Simulation summary

Calculations on a (0001) slab of hexagonal americium(III) chloride (AmCl3) (P63/m, no. 176) (8.2 Å thick) with HSE (remark: doubtful) yield a calculated E_g of 2.22 eV. With TPSS, we obtain for a Ge dopant on a Mn site in orthorhombic Al6Mn (1-in-6 replacement) a density of states N(E) averaged over approximately E_F ± 0.4 eV of 0.379 states/eV per atom. With r2SCAN+rVV10, we obtain for tetragonal Bi2NiO6 (P42/mnm, no. 136) a density of states N(E) averaged over approximately E_F ± 0.4 eV of 0.292 states/eV per atom, a DOS spin polarization near E_F of -5.86 % and a largest on-site spin moment of 1.609 μ_B. Calculations on a (1 0 0)-oriented tetragonal NiCaSb2 surface (P4/nmm, no. 129) (4.3 Å thick) with DFT-LDA yield a work function of 4.59 eV. Calculations on a vanadium dopant on a Nb site in cubic Ni5Nb (F-43m, no. 216) (1-in-4 replacement) with SevenNet-l3i5 (machine-learned potential) yield a substitution energy E_sub of 0.86 eV. With HSE, we obtain for a Cd dopant on an Al site in monoclinic Al2Pt7CaBa2 (C2/m, no. 12) (1-in-6 replacement) a density of states N(E) averaged over approximately E_F ± 0.4 eV of 0.303 states/eV per atom. With r²SCAN, we obtain for a (1 0 0)-oriented tetragonal NiRh4 surface (I4/m, no. 87) (8.8 Å thick) a surface formation energy of 2.84 J m-2. With r²SCAN, we obtain for a neutral P vacancy (site 2 of 3) in monoclinic Al8P3As4Sb (Pm, no. 6) (supercell size: 64 atoms) a mean outward relaxation of the nearest neighbours around the defect of -0.137 Å and a maximum host-atom displacement of 0.874 Å. With r²SCAN, we obtain for a (101)-cut slab of Mn2WTa3 (~12 Å thick ({310} of the parent cubic lattice), outermost Mn replaced by Co) (remark: doubtful: a missing or small moment may come from starting with too little spin, or none) a work function of 4.26 eV. Calculations on a sheet of LaHI2 with r2SCAN+D3(BJ)-ATM yield an E_vac − E_CBM of 3.21 eV. Calculations on a (001)-cut slab of europium orthovanadate (EuVO4) (film thickness ~11 Å) with r²SCAN yield an E_vac − E_CBM of 7.02 eV. Calculations on a neutral Pd vacancy (next to 8 Pd and 4 Te) in tetragonal Pd6TaTe (P4/mmm, no. 123) (32-atom supercell, referenced to the pure elements) with GGA-PBEsol yield a formation enthalpy of 0.62 eV. Calculations on a Pb dopant on a P site (site 4 of 5) in orthorhombic ordered NbAs0.125P0.875 (Amm2, no. 38) (1-in-14 replacement) with r2SCAN+rVV10 yield a substitution energy E_sub of 4.43 eV. Calculations on Pt2NiCu5 (Pbam) with rVV10 yield a density of states N(E) averaged over approximately E_F ± 0.4 eV of 0.780 states/eV per atom. With MACE-MPA-0 (machine-learned potential), we obtain for a (1 0 1)-oriented tetragonal Y2CaO2 surface (I4/mmm, no. 139) (11.3 Å thick) a surface formation energy of 0.62 J m-2. Calculations on Bi substituting for Al in B2 PdAl (Pm-3m) (1 in 16) with TM yield a density of states N(E) averaged over approximately E_F ± 0.4 eV of 0.331 states/eV per atom. Calculations on a neutral C-on-Ni antisite in Ni3C (P6322) (24-atom cell, Ni-rich) with GGA-PBEsol yield a formation enthalpy of 3.16 eV. With GGA-PBEsol, we obtain for a neutral Pd vacancy (site 2 of 5) in tetragonal Pd12TaY3 (P4/mmm, no. 123) (32-atom supercell, referenced to the pure elements) a formation enthalpy of 2.30 eV. With r²SCAN, we obtain for a Ti dopant on a Ge site in α-cristobalite germanium dioxide (1-in-8 replacement) an a-axis length of 5.073 Å, a c-axis length of 7.150 Å, an avg. dopant–NN distance (4 neighbors) of 1.812 Å and a per-atom volume change ΔV/V_0 of 3.530 %. Calculations on a neutral Ti antisite on the vanadium site in tetragonal VTi2O6 (P42/mnm, no. 136) (supercell size: 36 atoms) with HSE yield a calculated highest occupied to lowest unoccupied eigenvalue gap of 2.230 eV, a total spin magnetic moment of the cell of 3 μ_B and a largest on-site spin moment of 0.843 μ_B. Calculations on monoclinic PbThRb2S4 (P2/m, no. 10) with MN12-SX yield a calculated maximum gap around the Fermi energy of 2.490 eV and a calculated highest occupied to lowest unoccupied eigenvalue gap of 2.490 eV. Calculations on a (010) film of Mn2Ir (about 7 Å thick, with Co for the outermost Ir) with GGA-PBEsol (remark: doubtful) yield an average nearest-neighbour interatomic distance of 2.418 Å, a thickness t measured between outermost atomic centres of 5.360 Å and a nearest-neighbour distance from a substitution site to the rest of the slab of 2.361 Å. With GGA-PBEsol, we obtain for the (001) surface of NaCuZrTe3 (Pnma) (5.4 Å film) a VBM depth below vacuum of 4.39 eV. Calculations on a neutral Ni vacancy in cubic SnGaNi (F-43m, no. 216) (24-atom supercell, referenced to the pure elements) with r²SCAN yield a formation enthalpy of 1.14 eV.